| compound | space group | case | functional | remark | isotropic ²⁹Si hyperfine coupling a [MHz] | axial ²⁹Si hyperfine coupling b (A∥ = a + 2b) [MHz] |
|---|---|---|---|---|---|---|
| silicon-I | - | Pt(Si)-Sn(Si), charge +1, spin 1/2, about Cs symmetry, nucleus: Si with 4 Si at 2.35 to 2.36 Å, 3.77 Å from the atom with the most spin | r2SCAN on HSE06 geometries | the isotropic part lacks core polarization | -12.0 | -2.81 |
| 3C-silicon carbide | - | Be(Si), 3C polytype, charge 0, spin 1, about C2v symmetry, nucleus: Si with 4 C at 1.87 to 1.90 Å, 1.87 Å from the atom with the most spin, mean of 2 alike | PBEsol on HSE06 geometries | the isotropic part lacks core polarization | 6.33 | -0.79 |
| sinoite (disilicon dinitride oxide) | - | Cr(Si), charge -1, spin 3/2, about C1 symmetry, nucleus: Si with 1 O at 1.63 Å and 3 N at 1.68 to 1.73 Å, 3.08 Å from the atom with the most spin | PBEsol on HSE06 geometries | the isotropic part lacks core polarization | -8.73 | -0.78 |
| beta-silicon nitride | - | Rhᵢ, charge -2, spin 1/2, about C3h symmetry, nucleus: Si with 4 N at 1.72 to 1.74 Å, 6.05 Å from the atom with the most spin, mean of 6 alike | HSE | this charge is never the stable one; the isotropic part lacks core polarization | -2.81 | -0.05 |
| hafnon (hafnium silicate) | - | La(Hf)-P(Si), charge -1, spin 1/2, about C1 symmetry, nucleus: Si with 4 O at 1.62 to 1.63 Å, 3.29 Å from the atom with the most spin | HSE | this charge is never the stable one; the isotropic part lacks core polarization | 2.32 | -0.67 |
| zinc-blende SiGe | F-43m | interstitial Cr, an ordered alloy, charge +1, spin 5/2, about Td symmetry, nucleus: Si with 4 Ge at 2.39 to 2.47 Å and 1 Cr at 2.51 Å, 2.51 Å from the atom with the most spin, mean of 4 alike | HSE | the isotropic part lacks core polarization | 8.86 | 0.42 |
| α-quartz SiO2 | P3221 | C on O's site next to interstitial Na, charge 0, spin 1/2, about C1 symmetry, nucleus: Si with 3 O at 1.60 to 1.65 Å and 1 C at 1.85 Å, part of the defect, 1.85 Å from the atom with the most spin | HSE | the isotropic part lacks core polarization | 42.6 | -1.30 |